{"formula": "C2H10AlB5N2O10", "sg": "Pc", "xc": "r²SCAN+rVV10", "bulk modulus divided by modulus of rigidity": 1.80, "longitudinal elastic wave velocity (v_l) [km/s]": 6.13, "shear-wave speed c_s [km/s]": 3.46, "Debye velocity [km/s]": 3.85, "Debye temperature T_D [K]": 549, "glass limit of κ_lat [W/m-K]": 1.7}
{"formula": "ScZrPdPt", "sg": "F-43m", "xc": "r2SCAN", "remark": "metallic, and in good metals electrons carry most of the heat", "bulk modulus divided by modulus of rigidity": 5.06, "longitudinal elastic wave velocity (v_l) [km/s]": 4.23, "shear-wave speed c_s [km/s]": 1.67, "Debye velocity [km/s]": 1.90, "Debye temperature T_D [K]": 215, "glass limit of κ_lat [W/m-K]": 0.61}